| Crystal | Space group | Case | Method | Remark | Result |
|---|---|---|---|---|---|
| Sr2VO3 | C2/m | - | HISS | doubtful | directionally averaged hole effective mass (harmonic mean) 3.176 m_0 |
| CsOsF6 | R-3m | - | rSCAN | doubtful | directionally averaged hole effective mass (harmonic mean) 8.096 m_0 |
| LiAg3C4N4S4 | P1 | - | sX-LDA | - | calculated minimum direct energy gap 4.090 eV |
| RbMg4Sb3 | P4/mmm | -0.5% uniaxial strain along [001] | r2SCAN meta-GGA | - | volume 31.2 Å³/atom |
| CrVTi | Imma | - | r2SCAN meta-GGA | - | volumetric mass density 5.957 g/cm³; mean nearest-neighbour (NN) spacing 2.531 Å; a 4.655 Å; b-axis lattice constant 5.260 Å; c lattice constant 6.867 Å; average distance from the V site to its 16 nearest neighbors 2.921 Å |
| MoPt3 | Pmmm | - | r2SCAN meta-GGA | - | volumetric mass density 18.63 g/cm³; mean nearest-neighbour (NN) spacing 2.714 Å; a 2.766 Å; b-axis lattice constant 3.980 Å; c lattice constant 5.516 Å; d_min(Pt–any atom) 2.669 Å |
| AlNiMoTa | F-43m | - | r2SCAN meta-GGA | - | ΔEf -0.18 eV atom⁻¹ |
| ZnAlPSe | R3m | - | optPBE-vdW | - | volume 22.3 Å³/atom |
| ordered W1.5Mo1.5Ni | P4mm | - | MS0 | - | ΔEf 0.17 eV atom⁻¹ |
| B19 TiPt | Pmma | - | DFT (PBEsol) | - | near-Fermi-level density of states (DOS, window half-width ≈ 0.2 eV) 0.999 states/eV per atom; avg. Fermi velocity vF 3.341 10⁵ m/s |
| ordered MgS0.25Se0.75 | Amm2 | (001)-plane biaxial strain: +1.2% | DFT (PBEsol) | - | directionally averaged hole effective mass (harmonic mean) 0.594 m_0; strain energy 0.889 meV per atom; mean in-plane stress (negative in compression) 0.472 GPa |
| SnPbPt2 | Fdd2 | - | optB88-vdW | doubtful: it includes the strain energy of another functional's geometry | ΔEf -0.40 eV atom⁻¹ |
| Co6PtNi | P4/nmm | - | EAM (force field) | - | bulk modulus B 183 GPa |
| In5PAs4 | Imm2 | +1.5% biaxial strain in the (100) plane | vdW-DF-cx | - | strain energy 4.183 meV per atom; mean in-plane stress (negative in compression) 1.547 GPa |
| Cs2UO2Cl4 | C2/m | +2.25% biaxial strain in the (001) plane, other dimensions held | HSE06 hybrid DFT | doubtful: the differences between the cells may be largely numerical noise or rounding | directionally averaged hole effective mass (harmonic mean) 4.312 m_0 |
| Nb3V3Ge2Si | P-62m | - | r2SCAN meta-GGA | - | magnetic moment 0.42 μB per atom |